Calculated properties

Within RPBE//rev-vdW-DF2, adsorbed BH₃ on Ir(211) (remark: the same calculation in rev-vdW-DF2 missed its lab check; some starts fell apart, so it may be short-lived) is found to have an adsorbate binding energy (negative = attractive) of -1.85 eV.
An O atom (bonded to 1 In and 3 Zn; 2.86 Å from the defect) at interstitial H (charge -1; as a hydroxyl; nearest metals Ga at 2.3 Å, Ga at 2.3 Å, Zn at 2.4 Å, Zn at 2.5 Å and In at 3.2 Å) in amorphous InGaZnO₄ cooled from the melt at 270 K/ps was studied in DFT (r2SCAN) (remark: such values missed their lab check; a learned potential made the glass; metals trap two of the electrons, and in HSE06 such forms are almost never as stable as charge +1; includes a lasting rearrangement of the glass), where its ¹⁷O quadrupole coupling constant (C_Q) equals 2.72 MHz and its EFG asymmetry parameter η equals 0.38.
A Ga atom (bonded to 5 O; 2.60 Å from the defect) at interstitial H (charge -1; as a hydroxyl; nearest metals In at 2.6 Å, Ga at 2.6 Å, In at 2.6 Å, Ga at 2.9 Å and Ga at 3.3 Å) in a-InGaZnO (In:Ga:Zn = 1:2:1) was studied in LAK on r2SCAN geometries (remark: such values missed their lab check; a learned potential made the glass; metals trap two of the electrons, and in HSE06 such forms are almost never as stable as charge +1; includes a lasting rearrangement of the glass), where its ⁷¹Ga C_Q equals -12.1 MHz.
An O atom (neighbours In at 2.05 Å (which has 4 O), In at 2.07 Å (4 O), In at 2.14 Å (6 O); 2.45 Å from the defect) at an O vacancy holding one H (charge +1; as H on metal; the missing O was bonded to 2 In and 2 Zn; nearest metals In at 2.1 Å, Zn at 2.2 Å, Zn at 2.6 Å, In at 2.6 Å and Zn at 3.3 Å) in indium zinc oxide (amorphous, 2 In per 1 Zn) was studied in r2SCAN ΔSCF (remark: not checked against measurements; a learned potential made the glass; without the cell's charged background, about 0.2 eV higher per unit of positive charge), where its O 1s core-level binding energy shift relative to the O average in the defect-free film equals 0.31 eV.
P_B in zinc-blende boron monoarsenide (q = +1, S = 1/2, no scattering by free electrons or holes) was studied in HSE06 (partly with r2SCAN force constants) + T-matrix and Boltzmann transport (remark: the same calculation in r2SCAN missed its lab check on dopants that give free carriers; leaves out scattering by the defect's spin or reorientation; rough, as its electronic state depends on the k-points), where its defect concentration for a 10% reduction in lattice thermal conductivity at 300 K equals 4.4e+17 cm⁻³ and its defect concentration for a 50% reduction in lattice thermal conductivity at 300 K equals 4.6e+18 cm⁻³.
Within r2SCAN+rVV10, a full inhibitor layer of butylphosphonic acid (bound by BuPO3H2 + OH* → PC4H10O3* + H2O) on hydroxylated m-ZrO₂(1̄11), bridging OH coverage 4.5 nm⁻² (4.5 molecules per nm² in a 1.33 nm² surface cell) is found to have a highest occupied level of the slab relative to vacuum of -5.82 eV and a conduction-band edge of the slab with respect to the vacuum level of -1.47 eV.
Within hybrid DFT (HSE06), Nᵢ in wurtzite zinc monoxide (spin-polarized, total moment 0 μB at charge state +3 and 1 μB at charge state +2) (remark: the same atoms are lower as another defect; one charge is never the lowest (negative U)) is found to have an offset ΔQ of the potential energy curve minima for charge states +3 and +2 of 4.52 amu^½ Å and a largest atomic displacement between the +3 and +2 charge states of 0.27 Å.
An O atom (neighbours Ga at 1.84 Å (which has 4 O), Zn at 2.04 Å (4 O), Zn at 2.06 Å (4 O), In at 2.20 Å (6 O); 3.68 Å from the defect) at an O vacancy (charge +2; the missing O was bonded to 2 In, 1 Ga and 1 Zn; nearest metals In at 2.0 Å, Zn at 2.2 Å, Ga at 2.3 Å, In at 2.7 Å and Zn at 3.3 Å) in a-InGaZnO (In:Ga:Zn = 1:3:6) was studied in DFT (r2SCAN) (remark: such values missed their lab check; a learned potential made the glass; includes a lasting rearrangement of the glass), where its ¹⁷O quadrupole coupling constant (C_Q) equals -3.28 MHz and its EFG asymmetry parameter η equals 0.53.
Within r2SCAN ΔSCF on r2SCAN+rVV10 geometries, a Zn atom (in CH3Zn; bonded to C, and to 2 O of the surface) of reacted ZnMe2 (split into CH3Zn (on O) and CH3 (on Al)) on bare α-Al2O3(0001) (coverage 0.73 per nm²) (remark: not checked against measurements; other products may be lower) is found to have a core-level Zn 2p3/2 binding-energy shift (relative to Zn bonded to 2 C in gaseous ZnMe2) of -2.23 eV, an initial-state part of the Zn 2p3/2 shift (relative to Zn bonded to 2 C in gaseous ZnMe2) of -1.38 eV and a final-state (screening) part of the Zn 2p3/2 shift (relative to Zn bonded to 2 C in gaseous ZnMe2) of -0.85 eV.
Within r2SCAN+rVV10, one CH4 molecule in amorphous phosphosilicate with a 1:8 phosphorus-to-silicon atom ratio (represented by Si₃₂P₄O₇₄) (min.-energy site, 1 cell, d(center–nearest atom) = 3.19 Å in pristine glass, min. contact d(H···O) = 2.63 Å) (remark: not checked against measurements; the glass is a bond-switching model) is found to have a dissolution energy (referenced to the free gas, negative if favorable) of -0.34 eV and a zero-point energy (ZPE) contribution to the energy of solution of 0.04 eV.
The reaction MoOF4 → MoOF3* + F* on disordered RuO2 layer on Ru(0001), with 3.8 OH per nm² (a model of ruthenium's native oxide) (1.57 nm² cell) was studied in r2SCAN+rVV10 (remark: this method missed its lab check on barriers; a structure isn't fully relaxed; one patch of a glass that a learned potential made), where its transition-state energy relative to the separated reactants equals -1.13 eV.
the splitting of surface-bound CH₃OH into surface-bound CH₂OH and one H adatom on Ru(0001) with C6H5C2H5 preadsorbed at an areal density of 1.3 nm⁻² (1.59 nm² cell, PhEt: ethylbenzene) was studied in optB88-vdW//rev-vdW-DF2 (remark: the same calculation in rev-vdW-DF2 missed its lab check on clean surfaces' barriers; any barrier to entering the layer is left out), where its apparent activation energy relative to the gas-phase reactant equals 0.20 eV.
Within scalar-relativistic PBE0, an isolated pair of neutral Xe and Tl atoms (lowest electronic state found, relative to the separate atoms) (remark: not checked against measurements; lacks spin-orbit coupling, which matters here) is found to have an interatomic potential energy U(r) at r = 2 Å of 9.623 eV, an interatomic potential energy U(r) at r = 2.2 Å of 5.020 eV, an interatomic potential energy U(r) at r = 2.4 Å of 2.598 eV, an interatomic potential energy U(r) at r = 2.6 Å of 1.310 eV, an interatomic potential energy U(r) at r = 2.8 Å of 0.628 eV and an interatomic potential energy U(r) at r = 3 Å of 0.275 eV.
Within r2SCAN+rVV10, an NbOI2-type monolayer of NbOCl2 (lowest form kept from a search in a 1×1 cell, on the polar form's lattice, space group P2/m) (remark: not checked against measurements; only roughly relaxed, and may have returned to the polar or another known form) is found to have a ΔE relative to the polar phase of 10.00 meV per 8-atom cell, a magnitude of the electrostatic potential step across it of 0.000 V and a thickness measured from the bottom atomic plane to the top atomic plane of 3.91 Å.
Within DFT (r2SCAN), N migration by the interstitial mechanism in anatase TiO2 (I41/amd) (path: the lowest for long-range travel, charge +3) (remark: not checked against measurements) is found to have a migration barrier Em of 1.62 eV, a migration volume ΔVm = ∂Em/∂P of 0.3 Å3, a biaxial strain sensitivity of the activation energy for migration, (001) plane, tension positive of 25 meV/%, a lowest (signed) strain coefficient of the migration energy among orientations, under uniaxial tension along [100] of -57 meV/% and a max. dE_m/dε over orientations (uniaxial stress ∥ [100], tensile ε > 0) of 77 meV/%.
Within r2SCAN+rVV10, an unsupported (1̄01) nanosheet comprising 4 cationic layers of m-HfO₂ (P21/c) (clean surface) (remark: this method missed its lab check; the film left that phase as it relaxed, and what it became depends on the search) is found to have a Δd_1,2/d_bulk (cation layers counted from the surface, average of both surfaces) of -9.8 % and a Δd_2,3/d_bulk (cation layers counted from the surface, average of both surfaces) of -16.3 %.
P21/c-phase Hf₀.₅Zr₀.₅O₂ with 6.25% of cation sites La, 3.12% of cation sites Si and 1.56% of O sites vacant to compensate charge (unstressed, disorder represented by a single Zr₁₅Hf₁₄La₂SiO₆₃ quasirandom cell) was studied in DFT (PBEsol) (remark: not checked against measurements), where its ε∞ (mean) equals 5.00.
The reaction Mo(PhEt)2 → Mo(PhEt)* + PhEt* (Mo(PhEt)2 = bis(ethylbenzene)molybdenum) at a full inhibitor layer of acetylacetone (enol) (bound by Hacac → C5H7O2* + ½ H2; 3.3 per nm²) on Mo (110), bare (cell footprint 1.54 nm², gas pressure set to 10 Pa) was studied in transition-state theory on r2SCAN+rVV10 (remark: not checked against measurements; a structure isn't fully relaxed; from a constrained structure, not a true saddle; its electronic state is in doubt; the inhibitors move aside, over an unknown barrier; with estimated vibrations), where its log10 of the prefactor of the reaction from the adsorbed state in s⁻¹ at 250 °C equals 13.7 and its log10[k(250 °C)/s⁻¹] for the adsorbed precursor state reacting equals -70.2.
Within LAK, cubic Au₂TiAl (#225) (remark: not checked against measurements; the lattice has imaginary phonons at 295 K in one or more functionals) is found to have a ρ₀λ figure of merit in the constant-mean-free-path approximation of 13.4 ×10⁻¹⁶ Ω m².
Within r2SCAN+rVV10//rev-vdW-DF2, the reaction Al(CH3)3* → Al(CH3)2* + CH3* on Al/Sc-terminated Al3Sc(111) precovered with 16.4 Al per nm² (1.16 nm² cell) (remark: this method puts whole depositions too far uphill; the surface itself rearranges; an adsorbed state may be short-lived; the layer rearranges into a lower form than its reference) is found to have a reaction energy relative to isolated adsorbed species, without coadsorbate interactions of -0.05 eV.
CsCl-type IrAl(110) under a thin melt-quenched Si3N4 layer (layer of 47 atoms per nm², mean of 2 samples, 101 Å² surface cell) was studied in PBEsol with spin–orbit coupling + Boltzmann transport (remark: the same calculation in r2SCAN missed its lab check on pure metals; a learned potential made the layer; a wider cell would probably scatter more), where its diffuse scattering fraction 1 - p (0 for specular scattering) equals 0.426, its (ρ_film − ρ0)·t/2 for a thick film with two identical surfaces, averaged over current directions equals 18.51 μΩ cm nm, its dρ/d(1/t) per surface in the thick-film limit, J ∥ [001] equals 14.62 μΩ cm nm and its dρ/d(1/t) per surface in the thick-film limit, J ∥ [11̄0] equals 22.26 μΩ cm nm.
Within DFT (r2SCAN), a threefold-coordinated Si atom (Si_3≡Si•) near the interface of HfO₂/SiO₂ on Si(001) (0.6 Å into the Si from interface 4, the lower (001) face of Si against SiO2, total charge 0, reaction: Si• + NH3 → Si-NH2 + H) (remark: one path at one site in one model; the released atom ends up bonded, not free; the bonds that change differ from those named; the products have a lower arrangement; not checked against measurements) is found to have a final-state energy on the reaction path, measured from the unreacted neutral dangling bond and isolated NH₃ of 0.86 eV.
Within hybrid DFT (HSE06), a Vac_Ga-Al_Ga pair in hexagonal gallium mononitride (charge 0, spin 3/2, about Cs symmetry, nucleus: N with 3 Ga at 1.91 to 1.92 Å, 3.49 Å from the atom with the most spin) is found to have a nitrogen-14 hyperfine interaction tensor eigenvalue closest to zero of 2.10 MHz, a ¹⁴N principal hyperfine coupling constant (middle by magnitude) of 2.11 MHz, an A(¹⁴N) principal value (largest in magnitude) of 33.8 MHz and a part of the ¹⁴N hyperfine constant a_iso due to core-electron spin polarization of -10.9 MHz.
Within ωB97M-V//ωB97X-D3(BJ), the gas-phase dissociation CF3Br⁺ → CF2Br⁺ + F (remark: not checked against measurements; a structure keeps a stray imaginary mode) is found to have an energy change on dissociation at 0 K of 2.28 eV.
Within PBE0-D3(BJ)//ωB97X-D3(BJ), the gas-phase dissociative ionization e⁻ + GeCl3(NHMe) → GeCl3 + NHMe⁺ (rearranged) + 2 e⁻ (remark: not checked against measurements) is found to have an Eth (thermochemical, 0 K) of 9.25 eV.
Within scalar-relativistic r2SCAN, an isolated pair of neutral Al and Ni atoms (lowest electronic state found, classical scattering by the repulsive part of the potential, by centre-of-mass energy) (remark: not checked against measurements) is found to have a MTCS at 100 eV of 2.79 Å², a MTCS at 300 eV of 1.70 Å², a MTCS at 1000 eV of 0.824 Å² and a MTCS at 3000 eV of 0.379 Å².
PCl3 adsorbed on H-capped silicon (100)-(2×1) surface, one H on each atom of the dimers (simulation cell cross-section 1.18 nm²) was studied in transition-state theory on optB88-vdW//r2SCAN+rVV10 (remark: not checked against measurements), where its log10 of the molecular desorption rate constant in s⁻¹ at 150 °C equals 12.0 and its log10 of the molecular desorption rate constant in s⁻¹ at 250 °C equals 12.7.
Within CCSD(T)//ωB97X-D3(BJ), the gas-phase dissociative ionization e⁻ + ScOBr → ScBr⁺ + O + 2 e⁻ (remark: not checked against measurements; some of this molecule's thresholds have a large triples correction) is found to have an Eth (thermochemical, 0 K) of 13.83 eV.
interstitial molecular O₂ in amorphous indium gallium oxide (In:Ga = 3:1) (at a site beside a void where it rests at charge 0 as a triplet O2 molecule, with O bonded to In at 2.57 Å, and O bonded to In at 2.47 Å) was studied in HSE06 (relaxed in HSE06) (remark: a learned potential made the glass; not checked against measurements, and a related check on crystals missed; one site in one model), where its (2−/0) charge transition level below the CBM equals 0.66 eV, its (−/0) charge transition level below the CBM equals 0.76 eV and its (2−/−) charge transition level below the CBM equals 0.55 eV.
the elementary step SiHCl₃* + * → SiHCl₂* + Cl* on C54-TiSi₂(111) with Si termination was studied in harmonic transition-state theory on rev-vdW-DF2 (remark: this method missed its lab check on barriers; a lower path, on which other bonds change too, may exist), where its log10 of the site-normalized backward rate constant in s⁻¹ at unit coverages, 300 °C equals 2.3 and its base-10 logarithm of the reactive sticking coefficient at 300 °C equals -6.1.
The band of the torsion of OH bonded to Si (one mode per cell) at the reacting site after the step O-H* + Si(nPr)(OMe)3 → O-Si(nPr)(OMe)2* + MeOH on (101) surface of α-cristobalite SiO₂ with 4.9 Q³ silanols/nm² (supercell cross-section 1.6 nm²) was studied in DFT (PBEsol) (remark: not checked against measurements; the product may have lower forms), where its IR intensity per cell from the dynamic dipole normal to the surface equals 7.5 km/mol.
the reaction MoONCl3* + H* → MoONCl2* + HCl* on Mo/N-terminated β-Mo2N(001) was studied in rev-vdW-DF2 (remark: this method puts whole depositions too far uphill), where its reaction energy relative to isolated adsorbed species, without coadsorbate interactions equals 0.60 eV.